Calculated properties

We ran optB88-vdW//rev-vdW-DF2 on SiH2F2* ⟶ SiHF2* + H* at the Si-terminated (011) facet of IrSi (lattice constants b < a < c) (remark: the same calculation in rev-vdW-DF2 missed its lab check; the path may rise further; only an estimate, as no saddle converged; further bonds break past the saddle) and found that its activation energy from the adsorbed reactant is 0.12 eV and its saddle-point energy with respect to the gaseous reactant is -0.20 eV.

We ran optB88-vdW//r²SCAN+rVV10 on the reaction Mo(C6H6)2 → Mo(C6H6)* + C6H6 at a full inhibitor layer of acetylacetone (enol) (bound by Hacac + NH2* → C5H7O2* + NH3; 3.4 per nm²), less one molecule per cell, on a-Si3N4 with 4.3 NH2/nm² and 4.3 NH/nm² (supercell area of 1.16 nm²) (remark: not checked against measurements; a structure isn't fully relaxed; an unconfirmed saddle; its edge-sharing tetrahedra may be unusually reactive; one patch of a glass that a learned potential made; the slab has a lower form) and found that its TS energy relative to separated reactants is 1.36 eV and its change in transition-state energy on inhibition, inhibited minus uninhibited, most favourable site on each surface is 0.33 eV.

When vacancy-compensated Ti-doped zinc-blende Al0.75Sc0.25N (Ti on 18.8% and vacancies on 6.25% of cation sites) (no applied stress, one SQS realization with cell contents Al24Sc12Ti9N48) is calculated with r²SCAN+rVV10, the ECN(Al) is 4.0, the mean bond distance of Al to its bonded neighbours is 1.902 Å, the ECN(Sc) is 4.1, the mean bond distance of Sc to its bonded neighbours is 2.103 Å, the ECN(Ti) is 3.9 and the mean bond distance of Ti to its bonded neighbours is 1.920 Å.

We ran CCSD(T)//ωB97X-D3(BJ) on the gas-phase abstraction AlH(CH3)2 + OH → AlH(CH2)(CH3) + H2O (remark: the same calculation in ωB97M-V missed its lab check on activation energies; the saddle lies below the separated products) and found that its ΔH‡(298 K) relative to separated reactants on the doublet surface is -106.5 kJ mol⁻¹.

We ran HSE06-D3(BJ)//r²SCAN+rVV10 on SiCl4 adsorbed on unpassivated, adsorbate-free p(2x2) Ge(100) with asymmetric surface dimers (supercell area of 1.28 nm²) (remark: not checked against measurements) and found that its adsorption energy for molecular (undissociated) adsorption, negative if favorable is -0.63 eV.

We ran PBEsol on HSE06 geometries on a vacancy on the O sublattice in sinoite (Si2N2O) (charge +1, spin 1/2, about Cs symmetry, nucleus: O with 2 Si at 1.62 to 1.63 Å, 4.13 Å from the atom with the most spin, mean of 2 alike) (remark: this charge is never the stable one) and found that its isotropic part of the ¹⁷O hyperfine tensor is -1.37 MHz, its ¹⁷O dipolar hyperfine coupling T (A∥ = a_iso + 2T) is -0.71 MHz, its ¹⁷O quadrupolar coupling constant CQ is -5.15 MHz and its N↑ − N↓ in the atom's Voronoi cell is 0.004 electrons.

We ran scalar-relativistic r²SCAN on an isolated neutral Rh–Lu atom pair (energetically most favorable electronic state identified) and found that its HOMO energy at 0.35 Å is -5.19 eV, its HOMO energy at 0.4 Å is -2.57 eV, its HOMO energy at 0.45 Å is -3.42 eV, its HOMO energy at 0.5 Å is -2.96 eV, its HOMO energy at 0.6 Å is -2.68 eV and its HOMO energy at 0.7 Å is -2.76 eV.

We ran RPBE//rev-vdW-DF2 on C2H6(a) → C2H5(a) + H(a) on the Mo(111) facet and found that its saddle-point energy with respect to the gaseous reactant is 0.93 eV.